At the rev-vdW-DF2 level, AlH(N(CH3)3) adsorbed on Al-terminated D023-ZrAl3(110) shows a shortest bond from adsorbate Al to surface Al of 2.63 Å, a shortest bond from adsorbate Al to surface Zr of 2.75 Å, a shortest bond from adsorbate H to surface Al of 1.89 Å, a Al-N bond length within the adsorbate of 2.09 Å, a C-N bond length within the adsorbate of 1.49 Å and a Al-H bond length within the adsorbate of 1.73 Å.